DFT results

At the DFT (r2SCAN) level, H in an interstitial position in cubic Laves phase GdPt2 shows a single-atom hydrogen binding energy in the host of -0.34 eV, a volume change on inserting one H atom of 4.3 Å3 and a change in the cell's net magnetic moment due to a single hydrogen interstitial of 0.25 μB. At the DFT (r2SCAN) level, H in an interstitial position in tetragonal Al6Ca in No. 136 shows a single-atom hydrogen binding energy in the host of -0.24 eV, a volume change on inserting one H atom of 2.4 Å3 and a change in the cell's net magnetic moment due to a single hydrogen interstitial of 0.00 μB. At the DFT (r2SCAN) level, interstitial H in ErCo2Si2 in I4/mmm (remark: 4f moments left out) shows a single-atom hydrogen binding energy in the host of -0.30 eV, a volume change on inserting one H atom of 3.0 Å3 and a change in the cell's net magnetic moment due to a single hydrogen interstitial of 1.24 μB. At the DFT (r2SCAN) level, H in an interstitial position in tetragonal B2CCo2Y in No. 139 shows a single-atom hydrogen binding energy in the host of -0.34 eV, a volume change on inserting one H atom of 0.9 Å3 and a change in the cell's net magnetic moment due to a single hydrogen interstitial of 0.70 μB. According to DFT (r2SCAN), H in an interstitial position in hexagonal Al4HoLa in No. 191 (remark: 4f moments left out) has a single-atom hydrogen binding energy in the host of 0.44 eV, a volume change on inserting one H atom of -0.7 Å3 and a change in the cell's net magnetic moment due to a single hydrogen interstitial of 0.00 μB. At the BEEF-vdW level, interstitial H in Sr3Ca3IrPt2 in P-62m shows a single-atom hydrogen binding energy in the host of 0.50 eV, a volume change on inserting one H atom of 1.3 Å3 and a change in the cell's net magnetic moment due to a single hydrogen interstitial of 0.00 μB. According to DFT (r2SCAN), H in an interstitial position in orthorhombic Al4LaNi in No. 63 has a single-atom hydrogen binding energy in the host of 0.03 eV, a volume change on inserting one H atom of 3.5 Å3 and a change in the cell's net magnetic moment due to a single hydrogen interstitial of 0.00 μB. According to DFT (r2SCAN), H in an interstitial position in L12 Pt3Y in No. 221 has a single-atom hydrogen binding energy in the host of 0.07 eV, a volume change on inserting one H atom of 4.3 Å3 and a change in the cell's net magnetic moment due to a single hydrogen interstitial of 0.00 μB. According to DFT (r2SCAN), H in an interstitial position in cubic BeIr2Si in No. 225 has a single-atom hydrogen binding energy in the host of -2.03 eV, a volume change on inserting one H atom of 5.0 Å3 and a change in the cell's net magnetic moment due to a single hydrogen interstitial of 0.00 μB. According to DFT-PBEsol, interstitial H in TmNi2Ge2 in I4/mmm (remark: 4f moments left out) has a single-atom hydrogen binding energy in the host of -0.17 eV, a volume change on inserting one H atom of 2.4 Å3 and a change in the cell's net magnetic moment due to a single hydrogen interstitial of 0.00 μB. At the DFT (r2SCAN) level, H in an interstitial position in orthorhombic Al8Cu2Ni2Zr in No. 69 shows a single-atom hydrogen binding energy in the host of -0.63 eV, a volume change on inserting one H atom of 2.3 Å3 and a change in the cell's net magnetic moment due to a single hydrogen interstitial of 0.00 μB. According to DFT (r2SCAN), H in an interstitial position in cubic Ga3IrSc in No. 221 has a single-atom hydrogen binding energy in the host of -0.53 eV, a volume change on inserting one H atom of 3.2 Å3 and a change in the cell's net magnetic moment due to a single hydrogen interstitial of 0.00 μB. At the DFT (r2SCAN) level, interstitial H in DyTi2Ga4 in I4/mmm (remark: 4f moments left out) shows a single-atom hydrogen binding energy in the host of 0.22 eV, a volume change on inserting one H atom of 1.0 Å3 and a change in the cell's net magnetic moment due to a single hydrogen interstitial of 1.78 μB. According to DFT (r2SCAN), H in an interstitial position in hexagonal Al4ErLa in No. 191 (remark: 4f moments left out) has a single-atom hydrogen binding energy in the host of 0.40 eV, a volume change on inserting one H atom of 0.0 Å3 and a change in the cell's net magnetic moment due to a single hydrogen interstitial of 0.00 μB. According to DFT (r2SCAN), H in an interstitial position in tetragonal MoSi3W in No. 129 has a single-atom hydrogen binding energy in the host of -0.69 eV, a volume change on inserting one H atom of 3.1 Å3 and a change in the cell's net magnetic moment due to a single hydrogen interstitial of 0.00 μB. At the DFT (r2SCAN) level, H in an interstitial position in orthorhombic CGdGeRu2 in No. 63 shows a single-atom hydrogen binding energy in the host of -0.20 eV, a volume change on inserting one H atom of 2.4 Å3 and a change in the cell's net magnetic moment due to a single hydrogen interstitial of 14.26 μB. At the DFT (r2SCAN) level, H in an interstitial position in tetragonal B2CPt2Sc in No. 139 shows a single-atom hydrogen binding energy in the host of -0.69 eV, a volume change on inserting one H atom of 2.8 Å3 and a change in the cell's net magnetic moment due to a single hydrogen interstitial of 0.00 μB. According to BEEF-vdW, H in an interstitial position in rhombohedral Al4SrTb in No. 166 (remark: 4f moments left out) has a single-atom hydrogen binding energy in the host of -0.15 eV, a volume change on inserting one H atom of 3.6 Å3 and a change in the cell's net magnetic moment due to a single hydrogen interstitial of 0.00 μB. At the DFT (r2SCAN) level, H in an interstitial position in tetragonal AcNi4Th in No. 129 shows a single-atom hydrogen binding energy in the host of 0.97 eV, a volume change on inserting one H atom of 6.0 Å3 and a change in the cell's net magnetic moment due to a single hydrogen interstitial of 0.00 μB. According to DFT (r2SCAN), interstitial H in BaGdPt2 in Pmmn has a single-atom hydrogen binding energy in the host of 0.48 eV, a volume change on inserting one H atom of 13.1 Å3 and a change in the cell's net magnetic moment due to a single hydrogen interstitial of -28.74 μB. According to DFT (r2SCAN), H in an interstitial position in orthorhombic Pd2YZr in No. 59 has a single-atom hydrogen binding energy in the host of 0.45 eV, a volume change on inserting one H atom of -0.7 Å3 and a change in the cell's net magnetic moment due to a single hydrogen interstitial of 0.00 μB. According to DFT-PBE, interstitial H in LaCrGe3 in P63/mmc has a single-atom hydrogen binding energy in the host of -0.74 eV, a volume change on inserting one H atom of 2.5 Å3 and a change in the cell's net magnetic moment due to a single hydrogen interstitial of -0.72 μB. According to DFT (r2SCAN), H in an interstitial position in cubic AlNi2Si3 in No. 224 has a single-atom hydrogen binding energy in the host of -1.28 eV, a volume change on inserting one H atom of 3.6 Å3 and a change in the cell's net magnetic moment due to a single hydrogen interstitial of 0.00 μB. According to DFT (r2SCAN), H in an interstitial position in tungsten aluminium boride MAB phase has a single-atom hydrogen binding energy in the host of -1.31 eV, a volume change on inserting one H atom of 2.9 Å3 and a change in the cell's net magnetic moment due to a single hydrogen interstitial of 0.00 μB. According to BEEF-vdW, H in an interstitial position in tetragonal Al4Pa in No. 139 has a single-atom hydrogen binding energy in the host of -0.15 eV, a volume change on inserting one H atom of 2.4 Å3 and a change in the cell's net magnetic moment due to a single hydrogen interstitial of -1.46 μB. At the DFT (r2SCAN) level, H in an interstitial position in tetragonal DyFe2Si2 in No. 139 (remark: 4f moments left out) shows a single-atom hydrogen binding energy in the host of -0.45 eV, a volume change on inserting one H atom of 1.9 Å3 and a change in the cell's net magnetic moment due to a single hydrogen interstitial of -0.03 μB. According to DFT (r2SCAN), H in an interstitial position in cubic InLaNi4 in No. 216 has a single-atom hydrogen binding energy in the host of 0.43 eV, a volume change on inserting one H atom of 4.3 Å3 and a change in the cell's net magnetic moment due to a single hydrogen interstitial of 0.00 μB. According to DFT (r2SCAN), H in an interstitial position in orthorhombic Al5CuNd3 in No. 74 (remark: 4f moments left out) has a single-atom hydrogen binding energy in the host of 0.08 eV, a volume change on inserting one H atom of 3.7 Å3 and a change in the cell's net magnetic moment due to a single hydrogen interstitial of 0.00 μB. At the DFT (r2SCAN) level, H in an interstitial position in rhombohedral Pr2Pt2Sc in No. 148 (remark: 4f moments left out) shows a single-atom hydrogen binding energy in the host of 0.98 eV, a volume change on inserting one H atom of -1.9 Å3 and a change in the cell's net magnetic moment due to a single hydrogen interstitial of 0.00 μB. At the DFT (r2SCAN) level, H in an interstitial position in tetragonal Cu5SbZr in No. 129 shows a single-atom hydrogen binding energy in the host of 0.02 eV, a volume change on inserting one H atom of 1.7 Å3 and a change in the cell's net magnetic moment due to a single hydrogen interstitial of 0.00 μB. According to DFT (r2SCAN), H in an interstitial position in tetragonal LuMg2 in No. 129 has a single-atom hydrogen binding energy in the host of 1.14 eV, a volume change on inserting one H atom of 1.9 Å3 and a change in the cell's net magnetic moment due to a single hydrogen interstitial of -0.84 μB. According to DFT (r2SCAN), H in an interstitial position in hexagonal Al4HoPa in No. 191 (remark: 4f moments left out) has a single-atom hydrogen binding energy in the host of 0.13 eV, a volume change on inserting one H atom of 5.5 Å3 and a change in the cell's net magnetic moment due to a single hydrogen interstitial of 0.86 μB.